Compound, Space group, Theory, Theoretical direct gap Eg^dir [eV], Theoretical density [g cm⁻³], ΔE vs. competing phases [meV/atom]
TlNaO₂, R3̄m, DFT-HSE06, 1.96, 8.04, -136